First-principles data

formula  symmetry  functional  formation energy [eV per atom]
ZnGeSe3  No. 148  MACE-MPA-0 (machine-learned potential)  -0.26